DFT results

Calculations on the gas-phase reaction TiCl3(StBu) → TiCl3(SH) + Me2C=CH2 with r²SCAN-D4//PBE0-D3(BJ) (remark: not checked against measurements) yield an enthalpy change of the reaction at 298 K of 83.9 kJ/mol.
Calculations on LaRhGe₂ (space group Cmcm, #63) (r2SCAN-optimized geometry with lattice parameters c < a < b) with r²SCAN with spin–orbit coupling yield a specific Sharvin conductance, (111) plane of 0.582 ×10¹⁵ S/m².
Calculations on an O atom (bonded to 1 In and 2 Ga; 3.34 Å from the defect) at an O vacancy holding one H (charge +1; as H on metal; the missing O was bonded to 3 Ga; nearest metals Ga at 1.7 Å, Ga at 2.7 Å, Zn at 3.2 Å, Ga at 3.3 Å and Zn at 3.5 Å) in non-crystalline In–Ga–Zn oxide with [In]:[Ga]:[Zn] = 1:2:1 with HSE06 on r²SCAN geometries (remark: such values missed their lab check; a learned potential made the glass) yield a nuclear quadrupole coupling constant C_Q of ¹⁷O of 4.96 MHz.
With transition-state theory on r²SCAN+rVV10, we obtain for a single Cu adatom at a close-packed step on the Mo(110) surface (remark: this method missed its lab check on barriers; the slab's magnetism may be an artefact) a hop frequency per pathway on the terrace at 25 °C of 4.6e+07 s⁻¹, a hop frequency per pathway on the terrace at 100 °C of 3.5e+08 s⁻¹, a hop frequency per pathway on the terrace at 250 °C of 3.4e+09 s⁻¹ and a hop frequency per pathway on the terrace at 400 °C of 1.2e+10 s⁻¹.
Calculations on HBr adsorbed on α-cristobalite SiO₂(101) with 4.9 × 10¹⁴ single silanols per cm² (non-dissociative adsorption, θ = 0.61 nm⁻²) with r²SCAN+rVV10 yield a smallest H-acceptor separation among adsorbate-donated Br-H···O hydrogen bonds of 1.55 angstrom and a largest Br-H bond length change, adsorbed minus free molecule of 0.080 angstrom.
Calculations on O on N's site in a stack of amorphous SiO2 between TaN(001) electrodes with 4.0 more O per nm² (3.5 Å inside the electrode from interface 2, at a site bonded to 6 Ta, 8.0×10¹³ per cm²) with HSE (remark: one site in one model; the defect moves or rebonds away from this site; not checked against measurements) yield a defect formation energy at the electrode Fermi level, referenced to O₂ and N₂ molecules of -1.16 eV.
Calculations on the Co_In defect in cubic In₂O₃ (most stable configuration of each charge state) with HSE (remark: the supercell may bias an open shell's anisotropy; not checked against measurements) yield a ΔE_f (q = -1, E_F = E_VBM) at a hydrostatic volume change ΔV/V_0 = -1.5% of -56 meV, a ΔE_f (q = -1, E_F = E_VBM) at a hydrostatic volume change ΔV/V_0 = +1.5% of 49 meV, a change in defect formation energy at -2% biaxial strain in the (001) plane, most favorable orientation, charge state -1, Fermi level at the VBM of -121 meV, a change in defect formation energy at +2% biaxial strain in the (001) plane, most favorable orientation, charge state -1, Fermi level at the VBM of 23 meV, an E_form(ε = -1%) − E_form(ε = 0), uniaxial σ ∥ [110], q = -1, E_F = E_V, lowest-energy orientation of -21 meV and an E_form(ε = +1%) − E_form(ε = 0), uniaxial σ ∥ [110], q = -1, E_F = E_V, lowest-energy orientation of 7 meV.
With ωB97M-V//ωB97X-D3(BJ), we obtain for gaseous Rh(CO)⁺ (triplet, cation of: carbonylrhodium) (remark: the singlet is spin-contaminated, so the true gap is probably about twice this) an electronic energy of the singlet state with respect to the triplet state of 0.25 eV.
Calculations on SiH₂Br₂* → SiHBr₂* + H* on the Si-terminated (101̄1) surface of hexagonal MoSi₂ with harmonic transition-state theory on r²SCAN+rVV10//rev-vdW-DF2 (remark: the same calculation in rev-vdW-DF2 missed its lab check on barriers; the saddle is mainly another motion than the bond's breaking; further bonds break past the saddle) yield a base-10 logarithm of the forward reaction rate constant in s⁻¹ at 200 °C of 9.7, a base-10 logarithm of the forward reaction rate constant in s⁻¹ at 300 °C of 10.1, a base-10 logarithm of the forward reaction rate constant in s⁻¹ at 400 °C of 10.4 and a log10 of the reactive sticking probability at 300 °C of -2.2.
With HISS, we obtain for Mg on Zn's site near the interface of amorphous HfO2 on amorphous InGaZn4O7 (2.3 Å into the amorphous InGaZn4O7 from interface 1) (remark: one site in one model; shallow levels aren't counted) a thermodynamically stable charge state for all Fermi levels in the gap of amorphous InGaZn₄O₇ of 0.00 e.
Calculations on a surface Al atom (bonded to 3 O, and to O of the adsorbate; 0.5 Å above the adsorbate-free surface's top heavy atom) beside intact adsorbed hexafluoroacetylacetone (enol) on clean α-Al₂O₃(0001) (θ = 0.73 nm⁻²) with PBEsol ΔSCF on r²SCAN+rVV10 geometries (remark: its lab check passed, but had no case like this; its calibration, in a metal, may not carry over; at best metastable, as a reacted form is lower; a bond of the surface opens) yield a binding energy E_b of the aluminum 2p3/2 level with respect to the vacuum level of the surface without adsorbates (calibrated to one measured line) of 78.88 eV.
Calculations on AlMe2Cl adsorbed on hydroxylated hexagonal La2O3(0001), with 10.0 OH per nm² (non-dissociative adsorption, θ = 0.83 nm⁻²) with RPA@PBEsol//r²SCAN+rVV10 (remark: not checked against measurements; one of several forms of this termination; counts from the monomer, though the vapour can be largely dimers; the surface is metastable, as it has a lower form) yield an electronic adsorption energy ΔE_ads, exothermic negative of -2.57 eV.
Calculations on the fifth intermediate in the aqueous cleavage of the Si-N bond of Si(NH2)2(OH)-NHSiH3 (a cluster model of silicon nitride) by H2SO4 (3 further explicit waters, etchant at 1 mol/L, its parts already together, associative path; at this point: adduct) with ωB97M-V/SMD//B3LYP-D4 yield a WBI(Si–N_leaving) of 0.45, a q_IAO(central Si) of 1.76 e and an IAO charge on the leaving N of -0.93 e.
With LAK on r²SCAN geometries, we obtain for an O atom (bonded to 2 Ga and 1 Zn; 3.48 Å from the defect) at an O vacancy (charge +2; the missing O was bonded to 2 Ga and 2 Zn; nearest metals Ga at 1.8 Å, Ga at 2.4 Å, Zn at 2.5 Å, Zn at 2.8 Å and Zn at 2.8 Å) in amorphous Ga-Zn oxide (Ga:Zn = 1:1) (remark: such values missed their lab check; a learned potential made the glass; includes a lasting rearrangement of the glass) a nuclear quadrupole coupling constant C_Q of ¹⁷O of 4.16 MHz.
With rev-vdW-DF2, we obtain for the loss of one H atom from adsorbed CHCOH to the Ru(0001) surface, leaving CCOH* and H* (remark: this method missed its lab check) an energy barrier for the surface reaction from the adsorbed initial state of 0.74 eV and an E_a,app (from the gas-phase reactant) of -2.92 eV.
Calculations on 3R-Nb₂CS₂ (cell and coordinates from the r²SCAN meta-GGA) with LAK + Boltzmann transport with a constant relaxation time (remark: the same calculation in r2SCAN missed its lab check on Hall coefficients for a constant mean free path; without dispersion, so weakly bound layers or chains may lie too far apart; the mean Hall coefficient's sign depends on the scattering that is assumed; so anisotropic that a polycrystal's value can lie far from the mean) yield an ordinary Hall coefficient for B ∥ a and ω_cτ ≪ 1 at 295 K (R_H < 0 for electrons) of 2.18 ×10⁻¹⁰ m³/C, a R_H (ordinary, B → 0, B ∥ c, T = 295 K, negative if electron-like) of -2.03 ×10⁻¹⁰ m³/C and a 295 K ordinary Hall coeff. (low field, avg. over directions, − for electrons, + for holes) of 0.775 ×10⁻¹⁰ m³/C.